With PET-MAD-S 1.6 (machine-learned potential), we obtain for La6Al3Ga2Ge (C2, monoclinic) (remark: doubtful: the cell is unstable against strain in DFT) a bulk modulus K of 51 GPa.
Calculations on ScZrO (P4/nmm) with DFT (PBEsol) yield a bulk modulus K of 137 GPa.
Calculations on Zr2MoB6 (P6/mmm, hexagonal) with DFT (PBEsol) yield a bulk modulus K of 268 GPa.
Calculations on ordered Mg0.5Cd0.25Zn0.25Se (Cm, monoclinic) with HSE06 hybrid DFT yield a bulk modulus K of 52 GPa.
With PET-OMat-S (machine-learned potential), we obtain for PbZn3TeSSe2 (Cm) a bulk modulus K of 38 GPa.
With DFT (PBEsol), we obtain for Ru4RhAl5 (P4/mmm, tetragonal) a bulk modulus K of 219 GPa.
Calculations on β-tellurium(VI) oxide (P = 2 GPa) with DFT (PBEsol) yield a bulk modulus K of 109 GPa.
With DFT (PBEsol), we obtain for B2AsSb (P-4m2, tetragonal) a bulk modulus K of 120 GPa.
With PET-MAD-S 1.6 (machine-learned potential), we obtain for Mg3Hf3Cu3ZnIn2 (Imm2) a bulk modulus K of 91 GPa.
Calculations on Fe8Co2SnGe (I4/mmm) with PET-OMat-S (machine-learned potential) yield a bulk modulus K of 119 GPa.
With PET-OMat-S (machine-learned potential), we obtain for Pd3Al (I4/mcm, tetragonal) a bulk modulus K of 156 GPa.
Calculations on TaTi2Fe3Co3Si3 (Imm2, orthorhombic) with DFT (PBEsol) yield a bulk modulus K of 242 GPa.
Calculations on Sr2Rh3Sn (R-3m, rhombohedral) with PET-OMat-S (machine-learned potential) yield a bulk modulus K of 88 GPa.
With HSE06+D3(BJ), we obtain for TiSn2S3Se3 (P3m1, trigonal) a bulk modulus K of 44 GPa.
Calculations on FeNiZn2 (P4/mmm, tetragonal) with DFT (PBEsol) yield a bulk modulus K of 163 GPa.
With DFT (PBEsol), we obtain for BeMgCd2Te3Se (Cm) a bulk modulus K of 46 GPa.
With SevenNet-l3i5 (machine-learned potential), we obtain for Co2SiGe2 (P-3m1, trigonal) a bulk modulus K of 141 GPa.
With PET-OMAD-S (machine-learned potential), we obtain for Li3HF2 (C2/c, monoclinic) a bulk modulus K of 57 GPa.
With rVV10, we obtain for ZrP2O6F2 (P-3m1, trigonal) a bulk modulus K of 38 GPa.
With AM05, we obtain for Au2In (I4/mmm) a bulk modulus K of 111 GPa.
With DFT (PBEsol), we obtain for Pd3Pt3Cu2 (Immm, orthorhombic) a bulk modulus K of 226 GPa.
Calculations on Na3GaI4 (I4/mmm) with DFT (PBEsol) yield a bulk modulus K of 18 GPa.
Calculations on ordered Hg0.5Zn0.5S (P3m1, trigonal) with DFT (PBEsol) yield a bulk modulus K of 66 GPa.
With DFT (PBEsol), we obtain for CaAl2Se4 (I422, tetragonal) a bulk modulus K of 38 GPa.